Computed values

[r²SCAN+rVV10] rhenium trichloride in R-3m: mean Bader basin volume (Re) = 13.3 Å³, mean Bader basin volume (Cl) = 27.5 Å³
[DFT-r2SCAN] Y2Zn3 in Fdd2: mean Bader basin volume (Y) = 17.8 Å³, mean Bader basin volume (Zn) = 23.3 Å³
[DFT-r2SCAN] Hf4AlC2Bi in P-6m2: mean Bader basin volume (Hf) = 14.2 Å³, mean Bader basin volume (Al) = 24.8 Å³, mean Bader basin volume (C) = 14.3 Å³, mean Bader basin volume (Bi) = 28.4 Å³
[r²SCAN+rVV10] Cs5P2Br2 in Cmce: mean Bader basin volume (Cs) = 39.0 Å³, mean Bader basin volume (P) = 38.6 Å³, mean Bader basin volume (Br) = 45.6 Å³
[r²SCAN+rVV10] C24H16N2 in Cm: mean Bader basin volume (C) = 10.2 Å³, mean Bader basin volume (H) = 6.5 Å³, mean Bader basin volume (N) = 15.8 Å³
[DFT-r2SCAN] Sr3Mo2N6 in Imm2: mean Bader basin volume (Sr) = 17.4 Å³, mean Bader basin volume (Mo) = 12.0 Å³, mean Bader basin volume (N) = 16.6 Å³
[DFT-r2SCAN] SrCaGe2 in Pmc21: mean Bader basin volume (Sr) = 20.8 Å³, mean Bader basin volume (Ca) = 16.2 Å³, mean Bader basin volume (Ge) = 34.9 Å³
[DFT-r2SCAN] Li2BaMg2Si2 in R-3m: mean Bader basin volume (Li) = 3.9 Å³, mean Bader basin volume (Ba) = 31.2 Å³, mean Bader basin volume (Mg) = 7.7 Å³, mean Bader basin volume (Si) = 51.7 Å³
[DFT-r2SCAN] Au4Zn3Ga in I4/mmm: mean Bader basin volume (Au) = 20.1 Å³, mean Bader basin volume (Zn) = 11.4 Å³, mean Bader basin volume (Ga) = 12.7 Å³
[DFT-r2SCAN] Pt4Ag2Au5 in P-1: mean Bader basin volume (Pt) = 17.0 Å³, mean Bader basin volume (Ag) = 14.5 Å³, mean Bader basin volume (Au) = 17.0 Å³
[DFT-r2SCAN] Mg2Ni in Fddd: mean Bader basin volume (Mg) = 7.9 Å³, mean Bader basin volume (Ni) = 34.5 Å³
[DFT-r2SCAN] YFe4P2 in P42/mnm: mean Bader basin volume (Y) = 13.9 Å³, mean Bader basin volume (Fe) = 11.8 Å³, mean Bader basin volume (P) = 17.9 Å³
[DFT-r2SCAN] LaRu2AlC in Cmcm: mean Bader basin volume (La) = 20.0 Å³, mean Bader basin volume (Ru) = 21.8 Å³, mean Bader basin volume (Al) = 8.1 Å³, mean Bader basin volume (C) = 12.1 Å³
[DFT-r2SCAN] Y2RhZn3 in Cm: mean Bader basin volume (Y) = 16.0 Å³, mean Bader basin volume (Rh) = 25.3 Å³, mean Bader basin volume (Zn) = 19.2 Å³
[DFT-r2SCAN] Ag6Au5Zn in Immm: mean Bader basin volume (Ag) = 16.0 Å³, mean Bader basin volume (Au) = 19.3 Å³, mean Bader basin volume (Zn) = 12.8 Å³
[r²SCAN+U] Na2MnTiF8 in Cmmm: mean Bader basin volume (Na) = 8.0 Å³, mean Bader basin volume (Mn) = 11.6 Å³, mean Bader basin volume (Ti) = 6.5 Å³, mean Bader basin volume (F) = 16.0 Å³
[DFT-r2SCAN] CdTaO3F in P21/m: mean Bader basin volume (Cd) = 14.8 Å³, mean Bader basin volume (Ta) = 9.6 Å³, mean Bader basin volume (O) = 14.9 Å³, mean Bader basin volume (F) = 13.7 Å³
[DFT-r2SCAN] BaZn(SeO3)2 in P21/c: mean Bader basin volume (Ba) = 24.1 Å³, mean Bader basin volume (Zn) = 10.9 Å³, mean Bader basin volume (Se) = 17.1 Å³, mean Bader basin volume (O) = 15.8 Å³
[r²SCAN+U] Ba3ScMo2O9 in Cm: mean Bader basin volume (Ba) = 21.4 Å³, mean Bader basin volume (Sc) = 8.3 Å³, mean Bader basin volume (Mo) = 9.8 Å³, mean Bader basin volume (O) = 12.7 Å³
[DFT-r2SCAN] SrPd6Bi4 in P-6m2: mean Bader basin volume (Sr) = 19.8 Å³, mean Bader basin volume (Pd) = 20.3 Å³, mean Bader basin volume (Bi) = 24.2 Å³
[DFT-r2SCAN] U2Pd2In in P4/mbm: mean Bader basin volume (U) = 22.2 Å³, mean Bader basin volume (Pd) = 22.2 Å³, mean Bader basin volume (In) = 25.3 Å³
[DFT-r2SCAN] Ca2Ag4Ga5 in Immm: mean Bader basin volume (Ca) = 14.4 Å³, mean Bader basin volume (Ag) = 21.7 Å³, mean Bader basin volume (Ga) = 21.0 Å³
[DFT-r2SCAN] MgNb4Ru5 in P4/mmm: mean Bader basin volume (Mg) = 5.4 Å³, mean Bader basin volume (Nb) = 13.1 Å³, mean Bader basin volume (Ru) = 19.9 Å³
[r²SCAN+rVV10] Ra3ThS7 in Imm2: mean Bader basin volume (Ra) = 30.4 Å³, mean Bader basin volume (Th) = 20.2 Å³, mean Bader basin volume (S) = 30.4 Å³
[DFT-r2SCAN] TbHoZn2As2O2 in P4mm: mean Bader basin volume (Tb) = 15.2 Å³, mean Bader basin volume (Ho) = 14.6 Å³, mean Bader basin volume (Zn) = 13.6 Å³, mean Bader basin volume (As) = 27.5 Å³, mean Bader basin volume (O) = 12.4 Å³
[DFT-r2SCAN] Sb3O4F in P2/c: mean Bader basin volume (Sb) = 20.4 Å³, mean Bader basin volume (O) = 14.1 Å³, mean Bader basin volume (F) = 14.5 Å³
[DFT-r2SCAN] NaVTeO6 in P-31c: mean Bader basin volume (Na) = 8.8 Å³, mean Bader basin volume (V) = 6.2 Å³, mean Bader basin volume (Te) = 8.7 Å³, mean Bader basin volume (O) = 15.0 Å³
[DFT-r2SCAN] Ca4IrSn8 in Pmm2: mean Bader basin volume (Ca) = 15.0 Å³, mean Bader basin volume (Ir) = 28.1 Å³, mean Bader basin volume (Sn) = 32.4 Å³
[r²SCAN+U] NaFePO4 in Pnma: mean Bader basin volume (Na) = 8.1 Å³, mean Bader basin volume (Fe) = 11.6 Å³, mean Bader basin volume (P) = 2.8 Å³, mean Bader basin volume (O) = 14.7 Å³
[DFT-r2SCAN] Sr3RhAmO6 in R-3c: mean Bader basin volume (Sr) = 16.2 Å³, mean Bader basin volume (Rh) = 11.5 Å³, mean Bader basin volume (Am) = 18.6 Å³, mean Bader basin volume (O) = 13.6 Å³
[r²SCAN+rVV10] C12H8S4 in P-1: mean Bader basin volume (C) = 10.5 Å³, mean Bader basin volume (H) = 6.4 Å³, mean Bader basin volume (S) = 25.0 Å³
[DFT-r2SCAN] Sr2Ag4Ga3Ge in P-4m2: mean Bader basin volume (Sr) = 19.7 Å³, mean Bader basin volume (Ag) = 23.9 Å³, mean Bader basin volume (Ga) = 20.4 Å³, mean Bader basin volume (Ge) = 23.0 Å³